Calculated properties

## intermetallic WRhAl (space group P3₁12, trigonal)
mBEEF results
energy of formation: -0.32 eV per atom

## CuSbSe (space group Pnma, orthorhombic)
DFT (PBEsol) results
bulk modulus: 60 GPa

## intermetallic BaMgCu (space group P4/nmm, tetragonal), constrained to the BaMgAu lattice
DFT-LDA results
density of states within about 0.2 eV of the Fermi level: 0.794 states/eV per atom

## Mg2Cd2Se2TeS (space group P1)
r2SCAN+D3(BJ) results
volume: 27.7 Å³ per atom

## ordered In₀.₂₅Al₀.₇₅Te (space group P6₃mc, hexagonal)
r2SCAN+D3(BJ) results
volume: 32.3 Å³ per atom

## ordered Ta₀.₅Nb₀.₅W₀.₅Mo₀.₅ (space group P4mm, tetragonal)
r2SCAN+SOC results
energy of formation: -0.12 eV per atom

## lithium ruthenium bromide (LiRuBr₄) (space group I4̄, tetragonal)
DFT (PBEsol) results
remark: doubtful: a missing or small moment may come from starting with too little spin, or none
net moment: 0.17 μB per atom

## Ge3Sn (space group P-3m1)
DFT (PBEsol) results
remark: without LO-TO splitting
top optical phonon: 268 cm⁻¹

## ordered Sc₀.₅Al₀.₅N (space group P3m1, trigonal), at a pressure of 7.5 GPa
evGW0@r2SCAN results
calculated band gap: 4.76 eV

## SnSi₂Ge₃ (space group Cm, monoclinic), ε_biax = +1% in the (001) plane
DFT (r2SCAN) results
volume: 23.9 Å³ per atom

## dipalladium silicide (space group P4/nmm, tetragonal)
DFT (r2SCAN) results
density: 9.137 g/cm³
mean distance to the nearest neighbour: 2.355 Å
lattice constant a: 3.755 Å
lattice constant c: 6.212 Å
mean distance from the Pd site to its first shell of neighbours: 2.669 Å
experiment: Pd2Si (hexagonal, large cell, P-62m): density 9.46 g/cm³

## Cd4S3Se (space group Amm2)
DFT-LDA results
calculated smallest direct gap: 0.550 eV

## W3SnSe4Te4 (space group Pmm2), on the lattice of W3VSe4Te4
rVV10 results
calculated band gap: 0.00 eV

## intermetallic LaCu₂Ga₃ (space group P6/mmm, hexagonal)
HSEsol results
lowest optical phonon at the zone centre (negative if imaginary): 88.15 cm⁻¹

## aluminum monophosphide (space group P4₂/mnm, tetragonal)
DFT (r2SCAN) results
static permittivity: 9.4
experiment: AlP (zincblende, F-43m): static permittivity 9.8

## lithium platinum antimonide (Li₂PtSb) (space group F4̄3m, cubic)
PET-OMAD-S (machine-learned potential) results
bulk modulus: 84 GPa